Computed values

[DFT-r2SCAN] La3AuO6 (space group P-1), no spin: ΔHf = -2.84 eV atom⁻¹
[r2SCANh] alpha-iron(III) oxide (space group R-3c): calculated smallest valence-to-conduction band separation at the same k-point = 2.88 eV, volumetric mass density = 5.32 g/cc; vs experiment: smallest direct gap 2.58 eV (corundum, photoelectrochemical spectral response), density 5200 kg/m³, or 5.2 g/cm³ (hematite, 293 K)